Task: estimate the rev-vdW-DF2 result for RuF5* on RuAl(100) (Al-terminated) with 22.3 Ru per nm² pre-adsorbed (simulation cell of 1.07 nm² in the surface plane) (remark: the layer rearranges into a lower form than its reference; an adsorbed state may be short-lived; it may split as it lands; the layer has a lower arrangement that the search missed; the layer is metastable).
Answer: shortest Ru-Ru bond length at the adsorbate/surface interface 2.79 Å, shortest adsorbate-to-substrate F–Ru bond distance 2.01 Å and maximum Ru-F bond length within the adsorbate 2.05 Å